Simulation summary

Task: estimate the PBEsol result for a 2D form of Mn₂NiPtCl₈ (remark: not the ground state).
Answer: mean nearest-neighbour (NN) spacing 2.350 Å, thickness t measured between outermost atomic centres 3.171 Å, unit cell dimension a 6.941 Å, b 12.99 Å, average distance d_avg from Ni to the 6 nearest atoms 2.401 Å and average distance d_avg from Pt to the 6 nearest atoms 2.593 Å

Task: estimate the PBEsol result for the (001) surface of rock-salt VC in Fm-3m (4.1 Å film).
Answer: mean nearest-neighbour (NN) spacing 1.995 Å, film thickness measured between the outermost atomic centers 2.132 Å and closest atom–atom distance 1.995 Å